Ti$_3$Ta$_2$Ge$_3$ [P6$_3$/mcm, #193]
functional: DFT (r2SCAN)
bulk modulus: 155 GPa

Pd$_5$Au$_7$ [Immm, #71]
functional: DFT (r2SCAN)
crystal density: 16.14 g cm⁻³
decomposition energy ΔE$_d$ (compound minus competing phases): 3 meV atom⁻¹
atomization energy per atom: 3.81 eV per atom
D(E$_F$): 0.32 per eV per atom

In$_2$Te [P4/nmm, #129]
functional: r2SCAN+rVV10
mean atomic volume: 29.2 Å3/atom

AlZr$_8$N$_7$ [P6$_3$/mmc, #194]
functional: DFT (r2SCAN)
second-highest principal plasma energy divided by the highest: 1
total solar absorptance of a smooth, flat surface: 28 %
visible light transmittance of a film 10 nm thick: 41 %
−Re(ε)/Im(ε) at a wavelength of 800 nm: 1.88
reflectivity at 800 nm: 83 %
polarization contrast in reflectance at 800 nm: 15 points

CaPb$_4$Se$_5$ [R-3m, #166]
functional: AMSET without the carriers' screening of phonons (r2SCAN's bands fitted to HSE06's, with spin-orbit coupling)
Fröhlich scattering fraction for holes in the impurity-free crystal at 600 K: 99 %
p-type power factor anisotropy at 600 K (AMSET, best-axis peak over worst-axis value at the same doping): 1.2
peak thermoelectric power factor (PF) for holes along the most favorable axis calculated with AMSET at 600 K: 5.5 μW/(cm K²)
electrical conductivity σ computed with AMSET for 10¹⁹ cm⁻³ hole doping at 600 K: 95 S/cm
hole mobility at p = 10¹⁹ cm⁻³ and 600 K (AMSET): 59 cm²/Vs

Ta6Zn7 [R-3m], (11-26) surface
functional: DFT (r2SCAN)
specific surface energy: 2.39 J/m^2

double perovskite barium indium niobate
functional: DFT (r2SCAN)
formation enthalpy: -2.90 eV per atom

Zn$_2$GaTaN$_4$ [I-4, #82], carriers: electrons
functional: PBEsol, with the gap widened to HSE06's
electronic part of the relative permittivity after widening the bandgap to that of HSE06: 5.8
static dielectric constant with the band gap corrected to the HSE06 value: 11.5

(01-18) IrGaSi$_6$ surface [R-3m, #166]
functional: DFT (r2SCAN)
work function φ: 4.56 eV

(0001) Ir$_2$Cu$_3$ surface [R-3m, #166]
functional: DFT (PBEsol)
specific surface energy: 1.77 J/m^2

AlRe3O12 [C2/c], (011) surface
functional: DFT (r2SCAN)
specific surface energy: 0.29 J/m^2

Mg$_4$VO$_5$ [I4/m, #87]
functional: Boltzmann equation in r2SCAN+U
relative contribution of phonon coherences to the lattice thermal conductivity at 300 K (BTE, r2SCAN+U): 1.61 %
mean relative phonon linewidth at 300 K (r2SCAN+U): 0.7 %

Bi12O17(CO3) [R3], wavelength: 248, thickness: 2000, diameter: 50, bias: 3, gap: HSE06, bands: semilocal
functional: HSE06, with r2SCAN's spin-orbit correction
computed energy gap of the photodiode's absorbing layer: 3.18 eV

AgLaPd2O4 [P42/mmc], temperature: 300
functional: Boltzmann equation in PET-MAD, on a structure that the potential relaxed and DFT didn't
direction-averaged lattice thermal conductivity at 300 K from the phonon BTE with a machine-learning interatomic potential: 3.48 W/(m K)
lattice thermal conductivity (LTC) along the highest-LTC direction, MLFF-based BTE, 300 K: 6.51 W/(m K)
κ$_L$ along the lowest-κ direction at 300 K (MLIP, BTE): 1.97 W/(m K)
MLIP-based Boltzmann-transport lattice thermal conductivity anisotropy (highest/lowest direction) at 300 K: 3.30
MLIP-BTE average κ$_{lat}$ at 300 K with no isotope scattering: 3.51 W/(m K)
mode-averaged relative phonon linewidth ⟨Γ/ω⟩ (MLFF + BTE, 300 K): 3.09 %

Pb$_2$TeS [Pmn2$_1$, #31], temperature: 900, bands: hse06, carriers: holes, doping: 19
functional: AMSET without the carriers' screening of phonons (r2SCAN's bands fitted to HSE06's, with spin-orbit coupling)
Fröhlich scattering fraction for holes in the impurity-free crystal at 900 K: 83 %
1/τ$_{POP}$ (holes, pure crystal, 900 K): 217.6 per ps
S (AMSET, p = 10¹⁹ cm⁻³, T = 900 K): 206 uV/K

GaPSe$_4$ [I-4, #82]
functional: DFT (r2SCAN)
bulk modulus: 22 GPa

PtIrO$_2$ [R-3m, #166]
functional: DFT (r2SCAN)
crystal density: 14.04 g cm⁻³
decomposition energy ΔE$_d$ (compound minus competing phases): 271 meV atom⁻¹
atomization energy per atom: 5.06 eV per atom
D(E$_F$): 0.11 per eV per atom

β-tellurium dioxide [Pbca, #61]
functional: DFT (r2SCAN)
G-modulus: 26 GPa
E-modulus: 64 GPa
expt.: TeO2 (P41212): Young's modulus 45 GPa; TeO2 (tetragonal, P41212): shear modulus 20.42 GPa (293 K, Hill average from single-crystal constants, ultrasonic pulse)

NbO$_2$Br (niobium dioxide bromide) [Pnma, #62]
functional: r2SCAN+rVV10
G-modulus: 31 GPa
E-modulus: 76 GPa

Ni4TaNb3Sb4O24 [P2]
functional: r2SCAN+U
bulk modulus: 203 GPa

ZrMo$_4$Ge$_3$ [I4/mcm, #140]
functional: DFT (r2SCAN)
total magnetic moment per atom: 0.00 μB per atom

AgCuHgGeTe$_4$ [I-4, #82]
functional: r2SCAN+rVV10
width of the spectral range with hyperbolic behavior: 0.00 eV
chroma: 3
CIELAB L*: 63
CIELAB a*: 0.00
b* value: -3
total solar absorptance of a smooth, flat surface: 64 %

Ni$_4$GaO$_8$ [I-4m2, #119]
functional: DFT (r2SCAN)
formation enthalpy: -1.17 eV per atom

(110) AgCd$_3$ surface [I4/mmm, #139]
functional: DFT (r2SCAN)
specific surface energy: 0.57 J/m^2

CsCdIBr2 [P4/mmm], temperature: 600, bands: hse06, doping: 21
functional: r2SCAN's bands fitted to HSE06's (with spin-orbit coupling)
HSE06+SOC band gap of the bands used (negative for band overlap): 1.08 eV

KInBi3P [Pnma], temperature: 300
functional: Boltzmann equation in PET-MAD, on a structure that the potential relaxed and DFT didn't
wave-like tunneling fraction of κ$_L$ at 300 K from the Boltzmann transport equation with a machine learning potential: 4.98 %
four-phonon scattering fraction for heat-carrying phonons at 300 K (BTE, MLIP): 11.7 %
phonon mean-free-path at a normalised accumulated thermal conductivity of 0.5 at 300 K (Peierls–Boltzmann equation, ML interatomic potential): 15.7 nm
MLIP lattice thermal conductivity in the a direction at 300 K from the phonon BTE: 0.61 W/(m K)
MLIP-based phonon thermal conductivity in the b direction at 300 K from Boltzmann transport theory: 2.12 W/(m K)
lattice thermal conductivity κ$_L$ in the c direction at 300 K from the phonon BTE with a machine learning interatomic potential: 0.55 W/(m K)

CuAlF$_5$ [C2/c, #15]
functional: r2SCAN+U+rVV10
G-modulus: 46 GPa
E-modulus: 113 GPa

NbIr2B2 [Cc]
functional: DFT (r2SCAN)
formation enthalpy: -0.54 eV per atom

NaBeB$_4$ [Cmcm, #63]
functional: r2SCAN, for the best-conducting or the mean polarisation
remark: above a zero of ε1 at 2.76 eV that is too damped to count
lowest plasmon energy for the most conductive or the average polarisation: 5.38 eV

SnTa2O6 [Pnma]
functional: MPB, on r2SCAN with the gap of HSE06
minimum pitch between two waveguides at 532 nm: 665 nm

Sc3AlTe6 [R3]
functional: DFT (r2SCAN)
computed band-gap energy: 0.52 eV

Mg4NiO5 [C2/m]
functional: r2SCAN+U
G-modulus: 130 GPa
E-modulus: 312 GPa